First-principles data

Within AM05, NaLi5Bi2 in P3m1 (remark: doubtful: it includes the strain energy of another functional's geometry) is found to have a ΔH$_f$ of -0.47 eV per atom. Within MACE-MPA-0 (machine-learned potential), rhombohedral InGa$_4$N$_4$Sb in R3m is found to have a ΔH$_f$ of -0.17 eV per atom. Within DFT (LDA), trigonal PbZnSSe in P3m1 (remark: doubtful: it includes the strain energy of another functional's geometry) is found to have a ΔH$_f$ of -0.47 eV per atom. Within DFT (LDA), tetragonal ordered Sc$_{0.5}$In$_{0.5}$N in P4/mmm is found to have a ΔH$_f$ of -1.11 eV per atom. Within DFT (r2SCAN), orthorhombic WTiO$_4$ in Pnc2 (remark: doubtful: it includes the strain energy of another functional's geometry) is found to have a ΔH$_f$ of -2.58 eV per atom. HfV2Si2 in Pbcm was studied in DFT-PBE, where its ΔH$_f$ equals -0.54 eV per atom. Within DFT-PBEsol, orthorhombic MnFe$_2$CoNi$_8$ in Pmm2 (remark: doubtful: it includes the strain energy of another functional's geometry) is found to have a ΔH$_f$ of -0.07 eV per atom. orthorhombic Ti$_2$HfCN$_2$ in Imm2 was studied in MS2 (remark: doubtful: it includes the strain energy of another functional's geometry), where its ΔH$_f$ equals -1.52 eV per atom. MgHgNF in P3m1 was studied in SevenNet-0 (machine-learned potential), where its ΔH$_f$ equals -0.72 eV per atom. spinel CdGa2O4 in Fd-3m was studied in SevenNet-0+D3(BJ) (machine-learned potential), where its ΔH$_f$ equals -1.73 eV per atom. Experiment gives it a formation enthalpy of -1355 kJ/mol, or -2.0064 eV/atom (298 K). Within SCAN, cubic PbZrO3 in Pm-3m (remark: doubtful: it includes the strain energy of another functional's geometry) is found to have a ΔH$_f$ of -2.73 eV per atom. cubic Ru$_3$Ge in Pm$\bar{3}$m was studied in PET-OMat-S (machine-learned potential), where its ΔH$_f$ equals 0.22 eV per atom. cubic NiAu$_4$ in Im$\bar{3}$m was studied in WC (remark: doubtful: it includes the strain energy of another functional's geometry), where its ΔH$_f$ equals 0.34 eV per atom. Within PET-OMAD-S (machine-learned potential), Hf4S7Se in R3m is found to have a ΔH$_f$ of -1.56 eV per atom. tetragonal ordered Sr$_{0.5}$Ca$_{0.5}$RuO$_3$ in P4/mmm was studied in DFT-PBE (remark: doubtful: it includes the strain energy of another functional's geometry), where its ΔH$_f$ equals -1.73 eV per atom. hexagonal MgCu$_2$HfO$_4$ in P$\bar{6}$m2 was studied in WC (remark: doubtful: it includes the strain energy of another functional's geometry), where its ΔH$_f$ equals -1.72 eV per atom. orthorhombic ordered In$_{0.5}$Al$_{0.25}$Ga$_{0.25}$P$_{0.5}$As$_{0.5}$ in Fmm2 was studied in MACE-MPA-0 (machine-learned potential), where its ΔH$_f$ equals -0.34 eV per atom. Within LAK, orthorhombic Ag$_5$CuBi$_2$ in Pmm2 (remark: doubtful: it includes the strain energy of another functional's geometry) is found to have a ΔH$_f$ of 0.19 eV per atom. Within DFT-PBEsol, ZnGa2S2Se2 in C2 is found to have a ΔH$_f$ of -0.68 eV per atom. trigonal HfNb$_5$CN$_5$ in P3m1 was studied in DFT-PBEsol, where its ΔH$_f$ equals -1.26 eV per atom. Within DFT-PBE, cubic ordered IrAl$_{0.25}$Ga$_{0.75}$ in Im$\bar{3}$m is found to have a ΔH$_f$ of -0.50 eV per atom. trigonal CoRuNiSi$_6$ in P3m1 was studied in DFT (LDA) (remark: doubtful: it includes the strain energy of another functional's geometry), where its ΔH$_f$ equals -0.47 eV per atom. Within SevenNet-l3i5 (machine-learned potential), trigonal ordered Mg$_{0.25}$Cd$_{0.25}$Zn$_{0.5}$Se in P3m1 is found to have a ΔH$_f$ of -0.80 eV per atom. monoclinic InScO$_3$ in C2/m was studied in MACE-MPA-0 (machine-learned potential), where its ΔH$_f$ equals -2.65 eV per atom. Within DFT-PBE, TaWGe2Si2 in Cm is found to have a ΔH$_f$ of -0.18 eV per atom. Within PET-MAD-S 1.6 (machine-learned potential), trigonal ScInBN$_3$ in P3m1 is found to have a ΔH$_f$ of -0.10 eV per atom. Within DFT-PBE, rhombohedral B$_2$NP in R3m is found to have a ΔH$_f$ of -0.26 eV per atom. tetragonal RbSrBr$_2$I in P4/mmm was studied in MS2 (remark: doubtful: it includes the strain energy of another functional's geometry), where its ΔH$_f$ equals -2.02 eV per atom. Within SevenNet-0 (machine-learned potential), tetragonal NiHgPb$_4$ in I422 is found to have a ΔH$_f$ of 0.12 eV per atom. Within rev-vdW-DF2, trigonal PbSi$_7$C$_4$Ge$_4$ in P3m1 is found to have a ΔH$_f$ of 0.18 eV per atom. trigonal ordered TiS$_{1.5}$Se$_{0.5}$ in P3m1 was studied in LAK (remark: doubtful: it includes the strain energy of another functional's geometry), where its ΔH$_f$ equals -1.23 eV per atom. Within PBE+D3(BJ), trigonal TiNbS$_3$Se in P3m1 is found to have a ΔH$_f$ of -1.16 eV per atom.